Simulation summary

- alpha-quartz SiO2 [P3221]: PET-OMat-S (machine-learned potential) relative total energy (Ima2 phase taken as zero) -0.720 meV/atom
- orthorhombic ZnGeN2 [Pna21]: DFT (LDA) (remark: doubtful: it includes the strain energy of another functional's geometry) relative total energy (Ima2 phase taken as zero) -545.0 meV/atom
- orthorhombic SnZnN2 [Pna21]: SevenNet-l3i5 (machine-learned potential) relative total energy (Ima2 phase taken as zero) -356.4 meV/atom
- Ca2In2O5 [Pmm2]: DFT (LDA) relative total energy (Ima2 phase taken as zero) 81.59 meV/atom